First-principles data

According to LAK on r2SCAN geometries, an In atom (bonded to 6 O; 3.85 Å from the defect) at an O vacancy holding two H (charge 0; as two H on metals; the missing O was bonded to 1 In, 1 Ga and 2 Zn; nearest metals Ga at 1.9 Å, Zn at 2.1 Å, Zn at 2.1 Å, In at 2.4 Å and Zn at 3.3 Å) in amorphous InGaZnO_x (In/Ga/Zn molar ratio 2/1/3) (remark: such values missed their lab check, which had only other elements; a learned potential made the glass) has an indium-115 quadrupolar coupling C_Q of -260 MHz.
According to HSE06 ΔSCF on r2SCAN+rVV10 geometries, a C atom (in CH2O; bonded to 2 H and O, and to O of the surface) of reacted HCHO (turned into CH3O2 (with OH from the slab, on Al)) on amorphous Al2O3 with 7.2 OH per nm² (coverage 0.90 per nm²) (remark: not checked against measurements; one small patch, and a learned potential made the glass; the surface is metastable, as it has a lower form; other products may be lower) has a C 1s photoelectron binding-energy shift ΔEb, taking C bonded to 2 H and O in gaseous HCHO as zero of -1.92 eV.
At the harmonic transition-state theory on optB88-vdW//rev-vdW-DF2 level, the reaction CH3CH(CH3)NC(CH3)NC(CH)CH3* → CH3CH(CH3)NCCH3* + CH3C(CH)N* on Al/Ni-terminated NiAl(110) (remark: the same calculation in rev-vdW-DF2 missed its lab check on barriers) shows a log10(k1/s⁻¹), forward step, T = 200 °C of 2.8, a log10(k1/s⁻¹), forward step, T = 300 °C of 4.6, a log10(k1/s⁻¹), forward step, T = 400 °C of 5.9 and a 300 °C reverse rate constant per site at unit coverages, log10(k/s⁻¹) of 5.3.
According to rev-vdW-DF2 on r2SCAN+rVV10 geometries, one CO molecule in non-crystalline SiC hydrogenated to 42 at.% H (cell formula Si₄₀C₄₄H₆₀) (site of lowest insertion energy in one supercell, nearest atom of the unperturbed glass 2.84 Å from its center, tightest contact O–H 2.60 Å) (remark: not checked against measurements; the glass is a bond-switching model; for the intact gas, which may also react with the glass) has an E_sol (vs. free gas, < 0 if bound) of -0.36 eV.